{"compound": "La3AgSnS7", "space_group": "P6_3", "system": "cell parameters taken from La3AgGeS7", "method": "r2SCAN", "computed electronic band gap [eV]": 2.3}
{"compound": "Co2HfSi2", "space_group": "I4/mmm", "system": "under uniaxial strain of +2.4% in the [001] direction", "method": "PET-OMAD-S (machine-learned potential)", "wavenumber of the lowest-lying optical phonon at the Brillouin zone centre (negative if imaginary) [cm-1]": 134.9}
{"compound": "Al3P2As", "space_group": "Imm2", "system": "under uniaxial strain of -1.5% in the [001] direction", "method": "PBEsol", "maximum distance from P to its first-shell neighbors [Å]": 2.376, "⟨ε_⊥⟩ [%]": 0.518}
{"compound": "orthorhombic silicon diselenide", "method": "HSE06@PBE", "computed smallest valence-to-conduction band gap at the same k-point [eV]": 2.861}